[optB86b-vdW on r2SCAN geometries] RuAl (ruthenium aluminide) [Pm-3m], substitutional silicon impurity at the ruthenium site (Si_Ru), rich conditions defined by equilibrium with the elemental solids or by vacancy formation energies falling to zero, other intermetallic or compound phases disregarded (remark: not checked against measurements): Si impurity formation energy in the Ru-rich limit, referenced to bulk Si = 0.71 eV, Si impurity formation energy in the Al-rich limit, referenced to bulk Si = -0.54 eV
[rev-vdW-DF2 on r2SCAN+rVV10 geometries] hydrogenated amorphous carbon (a-C:H) with 36% H (modelled as C96H54), one HCl molecule, at one cell's lowest site, centred 2.72 Å from the nearest atom of the undisturbed glass, closest contact H to H 2.26 Å (remark: not checked against measurements; the glass is a bond-switching model; for the intact gas, which may also react with the glass): insertion energy (from the gas phase, negative when bound) = -0.46 eV